Crystal; Case; Method; Remark; Number of free charge carriers in the host bands per impurity atom
N-doped diamond (Fd-3m) with [N] = 5.5×10²¹ cm⁻³ (3.12 at.% on C sites); periodic array of neutral dopants, at the undoped r2SCAN lattice, site symmetry 3m, no spin-orbit coupling; LAK on r2SCAN geometries; "not checked against measurements; one dopant per cell can't show mixed charge states"; 0.00